Simulation summary

Formula & Symmetry & System & Functional & Remark & Result \\
\hline
AlGa2BAs4 & P-42m, tetragonal & - & GFN1-xTB (tight binding) & - & Hill shear modulus 35.11 GPa; VRH Young's modulus 90.68 GPa; c11 109.5 GPa; c12 54.56 GPa; c13 54.57 GPa; c33 105.5 GPa \\
IrZrP & F-43m, cubic & - & r2SCAN & - & atomic volume 18.1 Å3/atom \\
chalcopyrite SnCdAs2 & - & +1.6% biaxial strain in the (110) plane, other dimensions held & MACE-MPA-0+D3(BJ) (machine-learned potential) & without LO-TO splitting & highest optical phonon frequency at Γ 206 1/cm \\
BiLaNa2Se4 & P2/m, monoclinic & - & r2SCAN & - & mass density 5.308 g/cm^3; average nearest-neighbor distance ⟨dNN⟩ 2.994 Å; lattice parameter a 7.407 Å; unit-cell parameter b 4.290 Å; c 7.415 Å; β (conventional cell) 109.5 ° \\
Au3In & Pmmn & +1.5% biaxial strain in the (001) plane & PBEsol & - & lowest zone-center optical phonon frequency (negative if imaginary) 48.79 1/cm \\
Tl2MgSe4 & R-3m, rhombohedral & on the lattice of MgIn2Se4 & r2SCAN+D3(BJ) & - & lowest zone-center optical phonon frequency (negative if imaginary) 19.97 1/cm \\
Al9LaSc2 & R-3m, rhombohedral & - & LDA & - & D(E) averaged from about 0.4 eV below to about 0.4 eV above EF 0.523 states/eV per atom \\
SnCdAu2SeTe3 & Cm, monoclinic & - & HSE06 & - & E_f -0.25 eV atom⁻¹ \\
PbSi3CGe3 & Pmm2, orthorhombic & - & SCAN & - & D(E) averaged from about 0.2 eV below to about 0.2 eV above EF 0.012 states/eV per atom \\
Cu4BP & P4/mmm & - & HSEsol & - & D(E) averaged from about 0.2 eV below to about 0.2 eV above EF 0.332 states/eV per atom \\
AsSeCl & P3m1, trigonal & - & r2SCAN+D4 & - & atomic volume 24.1 Å3/atom \\
AgCaYF6 & P3 & - & HSE06 & - & atomic volume 12.9 Å3/atom \\
Ag3PtTa2 & R-3m, rhombohedral & - & RPA@r2SCAN & - & E_f 0.45 eV atom⁻¹ \\
Ti2SnTe6 & C2/m, monoclinic & - & HLE17 & doubtful & D(E) averaged from about 0.2 eV below to about 0.2 eV above EF 0.458 states/eV per atom \\
Cs2KRhH6 & Fm-3m & - & HSE06 & - & calculated Eg^dir 4.142 eV; Hill shear modulus 12.35 GPa; VRH Young's modulus 31.30 GPa; c11 34.29 GPa; c12 16.40 GPa; c44 15.33 GPa \\
CdHg3Te4 & I-42m & - & r2SCAN & without LO-TO splitting & highest optical phonon frequency at Γ 147 1/cm \\
Zn2Ag2Ca3P4 & P-3m1, trigonal & - & r2SCAN & - & mass density 4.404 g/cm^3; average nearest-neighbor distance ⟨dNN⟩ 2.610 Å; lattice parameter a 4.213 Å; c 14.49 Å; mean bond length between the Ag site and its 3 nearest neighbours 2.433 Å \\
AuBGeO4 & I-4, tetragonal & - & MACE-MPA-0+D3(BJ) (machine-learned potential) & - & E_f -1.46 eV atom⁻¹ \\
WCoN2 & P63mc, hexagonal & - & HSE06 & not the ground state & lowest zone-center optical phonon frequency (negative if imaginary) 33.26 1/cm \\
Al5GaP5As & Cm, monoclinic & at 2 GPa & HSE06 & - & calculated energy band gap 2.13 eV \\
TlRuBa2O6 & Fm-3m, cubic & - & HSE06 & not the ground state; without LO-TO splitting & highest optical phonon frequency at Γ 772 1/cm \\
POFCl2 & P21/c, monoclinic & at 8 GPa & DD-RSH-CAM & - & calculated energy band gap 9.45 eV \\
SnCsCl3 & Pnma, orthorhombic & - & PET-OMAD-S+D3(BJ) (machine-learned potential) & - & Hill shear modulus 10.16 GPa; VRH Young's modulus 26.27 GPa; highest Gamma-point phonon wavenumber of the calculated cell 275.4 1/cm; νH 0.293; aggregate compressional wave velocity VP 2.910 km/s; vt (polycrystal) 1.574 km/s \\
CdSiN2 & I-42d, tetragonal & - & DD-RSH-CAM & - & calculated energy band gap 3.51 eV \\